First-principles data

Q: What does rev-vdW-DF2 give for an ordered monolayer of the amine C4H11N (R-NH2 → RNH2*, R = butyl) on uncoated ZrN(100) substrate (remark: not checked against measurements; a small difference, which magnifies errors)?
A: The ΔE<sub>rxn</sub> per additional molecule for a coverage change from 3.18 to 3.82 nm⁻² (exothermic if negative) is -0.8 eV and the ΔE<sub>rxn</sub> per additional molecule for a coverage change from 3.82 to 4.77 nm⁻² (exothermic if negative) is -1.0 eV.

Q: What does r²SCAN+rVV10 on rev-vdW-DF2 geometries give for an ordered monolayer of the carboxylic acid C12H24O3 (R-COOH → RCOO* + H*, R = 11-hydroxyundecyl, H* on a surface anion) on clean wz-ZnO(10-10) surface (remark: not checked against measurements; a small difference, which magnifies errors)?
A: The ΔE<sub>rxn</sub> per additional molecule for a coverage change from 2.98 to 3.98 nm⁻² (exothermic if negative) is -2.4 eV and the ΔE<sub>rxn</sub> per additional molecule for a coverage change from 3.98 to 4.47 nm⁻² (exothermic if negative) is -2.2 eV.

Task: estimate the r²SCAN+rVV10 on rev-vdW-DF2 geometries result for an ordered monolayer of the carboxylic acid C9H18O2 (R-COOH → RCOO* + ½ H2, R = octyl) on W(110) (clean surface) (remark: not checked against measurements; a small difference, which magnifies errors; at one density or more, a carboxylate has bent over, and binds through its carbon too).
Answer: ΔE<sub>rxn</sub> per additional molecule for a coverage change from 4.04 to 4.72 nm⁻² (exothermic if negative) -3.6 eV

Q: What does BEEF-vdW on rev-vdW-DF2 geometries give for an ordered monolayer of the amine C18H39N (R-NH2 → RNH2*, R = octadecyl) on bare Cu(110) (remark: not checked against measurements; a thicker slab binds a little more weakly; a small difference, which magnifies errors)?
A: The ΔE<sub>rxn</sub> per additional molecule for a coverage change from 3.72 to 4.46 nm⁻² (exothermic if negative) is -1.7 eV and the ΔE<sub>rxn</sub> per additional molecule for a coverage change from 4.46 to 5.58 nm⁻² (exothermic if negative) is -0.1 eV.

Task: estimate the optB88-vdW on rev-vdW-DF2 geometries result for an ordered monolayer of the phosphonic acid C11H25O4P (R-PO(OH)2 → RPO3H* + H*, R = 11-hydroxyundecyl, H* on a surface anion) on uncoated GaN(10-10) substrate (remark: not checked against measurements; a small difference, which magnifies errors; at one density or more, protons moved, so the layer isn't quite the equation's product).
Answer: ΔE<sub>rxn</sub> per additional molecule for a coverage change from 2.43 to 3.04 nm⁻² (exothermic if negative) -7.1 eV and ΔE<sub>rxn</sub> per additional molecule for a coverage change from 3.04 to 4.06 nm⁻² (exothermic if negative) -3.3 eV

Q: What does BEEF-vdW on rev-vdW-DF2 geometries give for an ordered monolayer of the sulfonic acid C4H10O3S (R-SO3H → RSO3* + ½ H2, R = butyl) on Au(111) (clean surface) (remark: not checked against measurements; without the herringbone reconstruction; a small difference, which magnifies errors)?
A: The ΔE<sub>rxn</sub> per additional molecule for a coverage change from 3.43 to 3.92 nm⁻² (exothermic if negative) is -0.2 eV and the ΔE<sub>rxn</sub> per additional molecule for a coverage change from 3.92 to 4.58 nm⁻² (exothermic if negative) is -0.1 eV.

Task: estimate the optB88-vdW on rev-vdW-DF2 geometries result for an ordered monolayer of the thiol C18H38S (R-SH → RS* + ½ H2, R = octadecyl) on bare Ta(110) (remark: not checked against measurements; a small difference, which magnifies errors).
Answer: ΔE<sub>rxn</sub> per additional molecule for a coverage change from 3.72 to 4.35 nm⁻² (exothermic if negative) -4.2 eV and ΔE<sub>rxn</sub> per additional molecule for a coverage change from 4.35 to 5.21 nm⁻² (exothermic if negative) -4.0 eV

Task: estimate the optB88-vdW on rev-vdW-DF2 geometries result for an ordered monolayer of the phosphonic acid C11H23O3P (R-PO(OH)2 → RPO3H* + H*, R = undec-10-enyl, H* on a surface anion) on anatase-type TiO<sub>2</sub> with a clean exposed (101) plane (remark: not checked against measurements; a small difference, which magnifies errors).
Answer: ΔE<sub>rxn</sub> per additional molecule for a coverage change from 2.58 to 3.45 nm⁻² (exothermic if negative) -3.1 eV

Task: estimate the optB88-vdW on rev-vdW-DF2 geometries result for an ordered monolayer of the thiol C6H6S (R-SH → RS* + H*, R = phenyl, H* on a surface anion) on bare rutile GeO<sub>2</sub>(110) (remark: not checked against measurements; sensitive to the slab's thickness; a small difference, which magnifies errors).
Answer: ΔE<sub>rxn</sub> per additional molecule for a coverage change from 2.80 to 3.74 nm⁻² (exothermic if negative) -0.2 eV

Q: What does BEEF-vdW on rev-vdW-DF2 geometries give for an ordered monolayer of the alkene C9H10 (Si-H* + R-CH=CH2 → Si-CH2CH2R*, R = benzyl) on hydrogen-terminated silicon (111) surface with a single hydrogen atom on every outermost silicon atom (remark: not checked against measurements; a small difference, which magnifies errors)?
A: The ΔE<sub>rxn</sub> per additional molecule for a coverage change from 3.13 to 3.91 nm⁻² (exothermic if negative) is -1.1 eV and the ΔE<sub>rxn</sub> per additional molecule for a coverage change from 3.91 to 5.21 nm⁻² (exothermic if negative) is 1.0 eV.

Q: What does rev-vdW-DF2 give for an ordered monolayer of the carboxylic acid C12H24O2 (R-COOH → RCOO* + ½ H2, R = undecyl) on Rh(111) (clean surface) (remark: not checked against measurements; a small difference, which magnifies errors)?
A: The ΔE<sub>rxn</sub> per additional molecule for a coverage change from 4.02 to 4.60 nm⁻² (exothermic if negative) is -1.6 eV and the ΔE<sub>rxn</sub> per additional molecule for a coverage change from 4.60 to 5.36 nm⁻² (exothermic if negative) is -1.5 eV.

Q: What does BEEF-vdW on rev-vdW-DF2 geometries give for an ordered monolayer of the phosphonic acid C6H7O3P (R-PO(OH)2 → RPO3H* + ½ H2, R = phenyl) on uncoated RuAl(110) substrate (remark: not checked against measurements; r2SCAN+rVV10's magnetism here may be an artefact; a small difference, which magnifies errors; at one density or more, a ring has leant over, and binds through its carbons)?
A: The ΔE<sub>rxn</sub> per additional molecule for a coverage change from 3.19 to 3.99 nm⁻² (exothermic if negative) is -3.2 eV.

Task: estimate the r²SCAN+rVV10 on rev-vdW-DF2 geometries result for an ordered monolayer of the phosphonic acid C6H6F9O3P (R-PO(OH)2 → RPO3H* + H*, R = 1H,1H,2H,2H-perfluorohexyl, H* on a surface anion) on unmodified WO<sub>3</sub>(001) in the monoclinic phase (remark: not checked against measurements; a small difference, which magnifies errors; at one density or more, protons moved, so the layer isn't quite the equation's product).
Answer: ΔE<sub>rxn</sub> per additional molecule for a coverage change from 1.84 to 3.69 nm⁻² (exothermic if negative) -2.5 eV

Q: What does BEEF-vdW on rev-vdW-DF2 geometries give for an ordered monolayer of the sulfonic acid C4H10O3S (R-SO3H → RSO3* + H*, R = butyl, H* on a surface anion) on uncoated RuO<sub>2</sub>(110) substrate (remark: not checked against measurements; r2SCAN+rVV10's magnetism here may be an artefact; a small difference, which magnifies errors; at one density or more, without spin, though the layer may be magnetic)?
A: The ΔE<sub>rxn</sub> per additional molecule for a coverage change from 2.55 to 3.40 nm⁻² (exothermic if negative) is -0.8 eV.

Q: What does optB88-vdW on rev-vdW-DF2 geometries give for an ordered monolayer of the phosphonic acid C6H6F9O3P (R-PO(OH)2 → RPO3H* + ½ H2, R = 1H,1H,2H,2H-perfluorohexyl) on Ag(111) (clean surface) (remark: not checked against measurements; a small difference, which magnifies errors)?
A: The ΔE<sub>rxn</sub> per additional molecule for a coverage change from 2.32 to 2.78 nm⁻² (exothermic if negative) is -1.9 eV and the ΔE<sub>rxn</sub> per additional molecule for a coverage change from 2.78 to 3.47 nm⁻² (exothermic if negative) is -2.0 eV.

Q: What does rev-vdW-DF2 give for an ordered monolayer of the carboxylic acid C12H24O3 (R-COOH → RCOO* + H*, R = 11-hydroxyundecyl, H* on a surface anion) on bare rutile SnO<sub>2</sub>(110) (remark: not checked against measurements; sensitive to the slab's thickness; a small difference, which magnifies errors)?
A: The ΔE<sub>rxn</sub> per additional molecule for a coverage change from 2.33 to 3.11 nm⁻² (exothermic if negative) is -2.8 eV.

Q: What does rev-vdW-DF2 give for an ordered monolayer of the phosphonic acid C2H7O3P (R-PO(OH)2 → RPO3H* + ½ H2, R = ethyl) on Ni(111) (clean surface) (remark: not checked against measurements; a small difference, which magnifies errors)?
A: The ΔE<sub>rxn</sub> per additional molecule for a coverage change from 3.21 to 3.85 nm⁻² (exothermic if negative) is -1.3 eV and the ΔE<sub>rxn</sub> per additional molecule for a coverage change from 3.85 to 4.81 nm⁻² (exothermic if negative) is -1.9 eV.

Task: estimate the r²SCAN+rVV10 on rev-vdW-DF2 geometries result for an ordered monolayer of the sulfonic acid C18H38O3S (R-SO3H → RSO3* + ½ H2, R = octadecyl) on Pt(111) (clean surface) (remark: not checked against measurements; a small difference, which magnifies errors; at one density or more, includes a rearrangement of the surface).
Answer: ΔE<sub>rxn</sub> per additional molecule for a coverage change from 3.75 to 4.28 nm⁻² (exothermic if negative) -3.3 eV and ΔE<sub>rxn</sub> per additional molecule for a coverage change from 4.28 to 5.00 nm⁻² (exothermic if negative) -1.1 eV

Q: What does rev-vdW-DF2 give for an ordered monolayer of the sulfonic acid C8H18O3S (R-SO3H → RSO3* + H*, R = octyl, H* on a surface anion) on bare β-Ga<sub>2</sub>O<sub>3</sub>(010) (remark: not checked against measurements; the uncoated surface has a lower, rebuilt form; a small difference, which magnifies errors)?
A: The ΔE<sub>rxn</sub> per additional molecule for a coverage change from 1.46 to 2.91 nm⁻² (exothermic if negative) is -2.8 eV and the ΔE<sub>rxn</sub> per additional molecule for a coverage change from 2.91 to 4.37 nm⁻² (exothermic if negative) is -2.9 eV.

Task: estimate the rev-vdW-DF2 result for an ordered monolayer of the phosphonic acid C11H25O4P (R-PO(OH)2 → RPO3H* + H*, R = 11-hydroxyundecyl, H* on a surface anion) on bare AlN(10-10) (remark: not checked against measurements; a small difference, which magnifies errors; at one density or more, protons moved, so the layer isn't quite the equation's product; at one density or more, the molecules pull a cation off the surface, and may etch it).
Answer: ΔE<sub>rxn</sub> per additional molecule for a coverage change from 3.24 to 4.32 nm⁻² (exothermic if negative) -3.8 eV

Task: estimate the rev-vdW-DF2 result for an ordered monolayer of the thiol C8H18S (R-SH → RS* + ½ H2, R = octyl) on Re(0001) (clean surface) (remark: not checked against measurements; a small difference, which magnifies errors).
Answer: ΔE<sub>rxn</sub> per additional molecule for a coverage change from 3.81 to 4.36 nm⁻² (exothermic if negative) -1.8 eV and ΔE<sub>rxn</sub> per additional molecule for a coverage change from 4.36 to 5.08 nm⁻² (exothermic if negative) -1.9 eV

Q: What does optB88-vdW on rev-vdW-DF2 geometries give for an ordered monolayer of C6H6O (R-OH → RO* + H*, R = phenyl, H* on a surface anion) on bare tetragonal SrTiO3(001), SrO-ended (remark: not checked against measurements; a small difference, which magnifies errors)?
A: The ΔE<sub>rxn</sub> per additional molecule for a coverage change from 2.20 to 3.30 nm⁻² (exothermic if negative) is -1.7 eV and the ΔE<sub>rxn</sub> per additional molecule for a coverage change from 3.30 to 4.95 nm⁻² (exothermic if negative) is -1.5 eV.

Q: What does optB88-vdW on rev-vdW-DF2 geometries give for an ordered monolayer of the phosphonic acid C11H25O4P (R-PO(OH)2 → RPO3H* + ½ H2, R = 11-hydroxyundecyl) on Ir(111) (clean surface) (remark: not checked against measurements; a thicker slab probably binds a little more strongly; a small difference, which magnifies errors)?
A: The ΔE<sub>rxn</sub> per additional molecule for a coverage change from 3.93 to 4.49 nm⁻² (exothermic if negative) is -2.0 eV and the ΔE<sub>rxn</sub> per additional molecule for a coverage change from 4.49 to 5.24 nm⁻² (exothermic if negative) is -2.2 eV.

Q: What does BEEF-vdW on rev-vdW-DF2 geometries give for an ordered monolayer of the thiol C2H6S (R-SH → RS* + ½ H2, R = ethyl) on uncoated NiAl(110) substrate (remark: not checked against measurements; a small difference, which magnifies errors)?
A: The ΔE<sub>rxn</sub> per additional molecule for a coverage change from 3.46 to 4.33 nm⁻² (exothermic if negative) is -0.8 eV.